formula & theory & remark & result \\
\hline
Ag(111)/AlN(11−20) & r²SCAN+rVV10 & - & interfacial distance 2.27 Å \\
Sr2Ta2O7(010) [Cmcm] on an AlGaAs2(100) [P-4m2] [zincblende (110)] substrate & r²SCAN+rVV10 with HSE06 band edges & - & valence band offset Ev(Sr2Ta2O7) − Ev(AlGaAs2) -4.00 eV; conduction band offset Ec(Sr2Ta2O7) − Ec(AlGaAs2) -1.39 eV \\
Ti2Pd3/InGaAs2(001) interface & r²SCAN with HSE06 band edges & this method failed its lab check & n-type barrier height -0.02 eV; p-type barrier height 0.54 eV \\
P4/nmm BiOBr(001) on F-43m ZnSe(100) & r²SCAN+rVV10 with HSE06 band edges & - & valence band offset Ev(BiOBr) − Ev(ZnSe) -2.43 eV \\